According to G0W0 with the Bethe-Salpeter equation (from r2SCAN), calcium scandium oxide in Pnma has a calculated optical gap E_opt from G_0W_0 plus the Bethe-Salpeter equation of 5.59 eV, an energy of the lowest-lying direct excitonic state at the G₀W₀+BSE level of 5.59 eV and a calculated exciton binding energy included in the optical gap of 0.49 eV. According to r2SCAN+rVV10, CuInSeS in I2₁2₁2₁ has a density ρ of 5.34 g/cm3, an E_hull (compound itself excluded from the hull) of 4 meV atom⁻¹ and an energy of cohesion of 3.72 eV/atom.